Calculated properties

| Formula | Space group | Case | Functional | Remark | D(E) averaged from about 0.2 eV below to about 0.2 eV above E_F [states/eV per atom] |
|---|---|---|---|---|---|
| Li (110) surface | Im-3m | 12.1 Å film | DFT-r2SCAN | - | 0.475 |
| InBi (001) surface | P4/nmm | 5.0 Å film | DFT (LDA) | - | 0.386 |
| In | - | (001) film, about 12 Å thick | DFT-PBE | - | 0.540 |
| AuCu3Sn4 | C2/m | (010) surface, 4.2 Å film | WC | doubtful | 0.353 |
| SrMgCuSb2 (11-20) surface | P3m1 | 8.9 Å film | DFT-PBEsol | doubtful | 0.225 |
| Ta2CSe | P-6m2 | (11-20) surface, 4.8 Å film | DFT-PBE | - | 0.620 |
| orthorhombic CoP (001) surface | - | 5.5 Å film | revPBE | - | 0.667 |
| InGaBiI | P63mc | (10-10) surface, 8.8 Å film | PBE+D3 | doubtful | 0.092 |